Computed values

Compound, Symmetry, Functional, Result
Cs2PtTe2, No. 71, r²SCAN, calculated band gap Eg 1.17 eV
Dy2CuO4, I4/mmm, r²SCAN, cell volume per atom 12.2 Å³ per atom